Calculated properties

With r²SCAN+rVV10, we obtain for Ni5As2 (space group C2/c, #15) a density of states within about 0.4 eV of the Fermi level of 0.621 states/eV per atom.
With PBEsol+D3(BJ), we obtain for Ba3CaTe3Se (space group Amm2) (remark: doubtful: it includes the strain energy of another functional's geometry) an energy of mixing from Ba3CaSe4 and Ba3CaTe4 in the Cmmm structure of 21.80 meV/atom.
With DFT-PBEsol, we obtain for a (100) film of YTi2Ir2 (about 8 Å thick (on the ordered crystal's own axes), with Rh for the outermost Ir) a mean distance to the nearest neighbour of 2.517 Å, a height between the outermost atoms of 6.293 Å and a distance from a replaced site to the nearest atom of the rest of the film of 2.342 Å.
Calculations on Cd substituting for Pd in Ti3Pd (space group Pm-3n) (1 in 8) with PET-MAD-S 1.6 (machine-learned potential) yield a substitution energy of 1.54 eV.
With DFT-PBEsol, we obtain for the (010) surface of Si3C2Ge (space group Cm) (6.2 Å film) a density of states within about 0.2 eV of the Fermi level of 0.237 states/eV per atom.
With MS1, we obtain for a (11-20) slab of HfWN (space group P3m1, #156) (4.7 Å film) (remark: doubtful: it includes the strain energy of another functional's geometry) a surface energy of 2.28 J/m².
Calculations on La4PtSeTe2 (space group Imma, #74) with r²SCAN+SOC yield a density of states within about 0.4 eV of the Fermi level of 0.689 states/eV per atom.
Calculations on P substituting for S (site 1 of 5) in Sn3PtS5Se3 (space group Pm) (1 in 10) with PBEsol+SOC (remark: doubtful: the moment doesn't fit the electron count, so bands are partly filled on this k-mesh) yield a net spin moment of the cell of 0.860 μB, a largest spin moment on one atom of 0.158 μB and a largest orbital moment on one atom, in size of 0.003 μB.
With rVV10, we obtain for a neutral Se-site vacancy (site 1 of 4) in MoVS2Se2 (space group Pm, #6) (24-atom cell) a density of states within about 0.4 eV of the Fermi level of 0.276 states/eV per atom, a net spin moment of the cell of 0.032 μB and a largest spin moment on one atom of 0.373 μB.
Calculations on a (0 1 0) slab of Zr3Pt3ZnAl2 (space group Amm2, #38) (18.3 Å film) with HSEsol+SOC yield a computed band gap of 0.00 eV.
With HISS+SOC, we obtain for the (11-20) surface of Ba2AuP (space group R3m) (9.1 Å film) an electron affinity of 1.95 eV.
Calculations on a (1 1 0) slab of V5Al4 (space group I4/mmm, #139) (6.1 Å film) with r²SCAN+D3(BJ) (remark: doubtful: it includes the strain energy of another functional's geometry) yield a surface energy of 2.22 J/m².
With MACE-MPA-0 (machine-learned potential), we obtain for KCdSbCl6 (space group P312, #149) a formation energy of -1.34 eV per atom.
With DFT (LDA), we obtain for a neutral C-site vacancy (site 1 of 4) in Ge7SiC4 (space group P3m1, #156) (36-atom cell, from the pure elements) (remark: doubtful: it includes the strain energy of another functional's geometry) a formation energy of -3.12 eV.
With DFT (LDA), we obtain for the (110) surface of Cs2NaTiBr6 (space group Fm-3m) (7.7 Å film) a net magnetic moment of 0.10 μB per atom.
With DFT-HSE06, we obtain for a neutral P-site vacancy (site 4 of 4) in In4P2AsSb (space group Pm, #6) (32-atom cell, from the pure elements) (remark: doubtful: it includes the strain energy of another functional's geometry) a formation energy of 2.47 eV.